Task: estimate the PBEsol result for an indium-on-silicon substitution in WSi<sub>2</sub> in Immm, No. 71 (under -0.5% of biaxial strain in the (100) plane, 1 in 18).
Answer: electronic density of states near the Fermi level (within about 0.4 eV) 0.168 states/eV per atom

Task: estimate the PBE result for the point defect Bi_P (next to 2 Al and 2 Ga) in InGaAl2P4 in P-4m2 (25% Bi substitution).
Answer: lattice parameter along the a axis 4.123 angstrom, lattice constant c 11.71 angstrom, mean dopant-site bond length (CN = 4) 2.692 angstrom and volume change per atom 12.34 %

Q: What does WC give for 21R-SiC in R3m, No. 160?
A: The calculated largest eigenvalue gap in the neighborhood of the Fermi level is 1.762 eV and the calculated energy of the lowest unoccupied state relative to the highest occupied state is 1.762 eV.
Measurements on SiC (R3m) find a band gap of 2.86 eV (21R, 4.2 K, indirect, exciton gap (exciton binding energy not added)).

Task: estimate the r2SCAN result for a silicon-on-bismuth substitution in YPtBi in F-43m, No. 216 (1 in 8).
Answer: lattice parameter along the a axis 6.667 angstrom, mean dopant-site bond length (CN = 4) 2.697 angstrom and volume change per atom -1.711 %

Q: What does PET-OMAD-S (machine-learned potential) give for a phosphorus-on-nitrogen substitution in cubic GaN (1 in 27)?
A: The energy of substitution is 2.34 eV.

Q: What does PBEsol give for a (0001) slab of NaMo<sub>3</sub>Se<sub>3</sub> in P6<sub>3</sub>/m, No. 176 (6.7 Å film)?
A: The mean NN distance is 2.607 angstrom, the film thickness measured between the outermost atomic centers is 4.521 angstrom and the shortest nearest-neighbor distance is 2.455 angstrom.

Q: What does LDA give for AuInTe2 in R3m (remark: doubtful)?
A: The electronic density of states near the Fermi level (within about 0.4 eV) is 0.220 states/eV per atom.

Task: estimate the r2SCAN result for a gallium-on-silicon substitution in GeSi<sub>2</sub>O<sub>6</sub> in C2, No. 5 (25% Ga).
Answer: lattice parameter along the a axis 8.647 angstrom, cell parameter along the b axis 4.950 angstrom, lattice constant c 5.596 angstrom, mean dopant-site bond length (CN = 4) 1.824 angstrom and volume change per atom 3.054 %

Task: estimate the PET-OMat-S (machine-learned potential) result for Cd<sub>4</sub>Mg<sub>2</sub>Zn<sub>2</sub>Se<sub>3</sub>Te<sub>5</sub> in Pm, No. 6.
Answer: volume 31.5 Å3/atom

Q: What does PBEsol give for an ultrathin sheet of Ge<sub>2</sub>Sb<sub>4</sub>Se<sub>3</sub>Te<sub>5</sub> (remark: doubtful)?
A: The E<sub>vac</sub> − E<sub>VBM</sub> is 5.67 eV.

Task: estimate the PET-MAD-S 1.6 (machine-learned potential) result for Sc3InAlN5 in I4mm (remark: without LO-TO splitting).
Answer: top zone-centre optical mode 782 cm^-1

Task: estimate the PBEsol result for a (101) slab of Ir<sub>2</sub>Cu in I4/mcm, No. 140 (8.8 Å film).
Answer: mean NN distance 2.472 angstrom, film thickness measured between the outermost atomic centers 8.324 angstrom and shortest nearest-neighbor distance 2.397 angstrom

Task: estimate the MACE-MPA-0 (machine-learned potential) result for a neutral gallium antisite on the phosphorus site (site 1 of 2) in Ga<sub>2</sub>PAs in R3m, No. 160 (32-atom cell, from the pure elements).
Answer: energy of formation 1.47 eV

Q: What does PBEsol+D3(BJ) give for an ultrathin sheet of InTe in R3m, No. 160 (2 layers)?
A: The E<sub>vac</sub> − E<sub>VBM</sub> is 5.03 eV.

Q: What does MACE-MPA-0 (machine-learned potential) give for Mg<sub>3</sub>ZnO<sub>4</sub> in Cmmm, No. 65?
A: The volume is 9.8 Å3/atom.

Q: What does MACE-MPA-0 (machine-learned potential) give for GaAlGeO5 in Pc?
A: The volume is 12.3 Å3/atom.

Q: What does PBEsol give for SnSiO<sub>4</sub> in P2<sub>1</sub>2<sub>1</sub>2, No. 18?
A: The heat of formation is -2.14 eV/atom.

Q: What does PBEsol+D3(BJ) give for a sheet of Sn2S3Se in Pm (3 layers) (remark: doubtful: it includes the strain energy of another functional's geometry)?
A: The cleavage energy is 0.65 J m-2.

Q: What does r2SCAN give for IrPdGe<sub>2</sub> in Pmc2<sub>1</sub>, No. 26?
A: The heat of formation is -0.43 eV/atom.

Q: What does PBEsol give for a film, in (0001) orientation, of Sb (about 15 Å thick)?
A: The work function φ is 4.23 eV.

Task: estimate the PET-MAD-S 1.6 (machine-learned potential) result for Sc<sub>2</sub>Ga<sub>4</sub>YAlN<sub>8</sub> in I-4m2, No. 119.
Answer: volume 12.8 Å3/atom

Task: estimate the r2SCAN result for Sr<sub>4</sub>AlGa<sub>3</sub>Ge<sub>4</sub> in P-6m2, No. 187.
Answer: calculated bandgap 0.00 eV

Task: estimate the PBE result for HgMnO<sub>3</sub> in Pm-3m, No. 221.
Answer: lattice parameter along the a axis 3.810 angstrom

Q: What does HSEsol give for a (010) slab of In<sub>3</sub>GaN<sub>4</sub> in Cm, No. 8 (8.6 Å film)?
A: The calculated bandgap is 1.48 eV.

Task: estimate the AM05 result for rock-salt TiC.
Answer: electronic density of states near the Fermi level (within about 0.4 eV) 0.160 states/eV per atom

Q: What does PBEsol give for a neutral Cd-on-Te antisite (site 3 of 3) in Cd5Se2Te3 in Cm (30-atom cell)?
A: The average nearest-neighbor outward relaxation at the defect site is -0.115 angstrom and the greatest distance moved by any host atom is 0.982 angstrom.

Task: estimate the rSCAN result for WRuIr2O8 in P2/m.
Answer: electronic density of states near the Fermi level (within about 0.4 eV) 0.444 states/eV per atom

Q: What does r2SCAN+rVV10 give for a (0001) slab of geikielite (MgTiO<sub>3</sub>) in R-3, No. 148 (18.5 Å film)?
A: The E<sub>vac</sub> − E<sub>VBM</sub> is 6.01 eV.

Task: estimate the PBEsol result for a (0001) slab of α-Ti<sub>2</sub>O<sub>3</sub> (6.9 Å film).
Answer: electronic density of states near the Fermi level (within about 0.2 eV) 1.219 states/eV per atom

Task: estimate the HSE06@PBE result for an ultrathin sheet of BN in Fmm2, No. 42 (2 layers).
Answer: calculated bandgap 5.40 eV
As measured, BN (hexagonal, P63/mmc) has a band gap of 5.9 eV (monolayer, 298 K, approximate value).

Task: estimate the PBEsol result for a (010) slab of In<sub>2</sub>AlPSb<sub>2</sub> in Imm2, No. 44 (4.4 Å film).
Answer: calculated minimum direct band gap 0.593 eV

Q: What does r2SCAN give for a tantalum-on-scandium substitution in MgCu2-type ScNi<sub>2</sub> (1 in 8)?
A: The electronic density of states near the Fermi level (within about 0.4 eV) is 0.802 states/eV per atom.